Computed values

We ran r²SCAN+rVV10 on ordered TlBr0.5Cl0.5 (P4/mmm, no. 123) and found that its calculated smallest direct gap is 2.23 eV and its calculated electronic band gap E_g with SOC included is 2.00 eV. When Cu2 S2 Se1 Si1 (Imm2, no. 44) is calculated with HSE06, the calculated smallest direct gap is 1.34 eV and the calculated electronic band gap E_g with SOC included is 1.26 eV.